Simulation summary

With HISS, we obtain for near-interface O vacancy in SiO2/Si(001) (1.3 Å into the amorphous SiO2 from interface 1, total charge +1, reaction: Si-H-Si → Si-Si + H on a nearby anion) (remark: one path at one site in one model; not checked against measurements) a forward activation energy of 2.51 eV. With r²SCAN, we obtain for vacant O site near the boundary between non-crystalline HfO2 and non-crystalline SiO2 (0.8 Å into the amorphous SiO2 from interface 1, total charge +1, reaction: H in the O vacancy → the vacancy + H on a nearby anion) (remark: one path at one site in one model; not checked against measurements) a forward activation energy of 1.16 eV, an activation energy for the reverse reaction, E_a,r of 1.68 eV and a reaction energy ΔE_r (E_FS − E_IS) of -0.52 eV. Calculations on a C dangling bond (backed by three Si) near the interface of nitrided SiO2 on 4H-SiC(11-20) (0.7 Å into the 4H-SiC from interface 2, total charge 0, reaction: C• + H2 → C-H + H) with r²SCAN (remark: one path at one site in one model; the same calculation in HSE06 missed its lab check) yield a forward activation energy of 0.59 eV, an activation energy for the reverse reaction, E_a,r of 0.41 eV and a reaction energy ΔE_r (E_FS − E_IS) of 0.17 eV. With r2SCAN+rVV10, we obtain for Si DB with Si_2O backbonding near the interface of HfO2/SiO2/Si(001) (0.5 Å into the Si from interface 4, the lower (001) face of Si against SiO2, total charge 0, reaction: Si-H + H2S → Si-SH + H2) (remark: one path at one site in one model; not checked against measurements) a forward activation energy of 1.55 eV.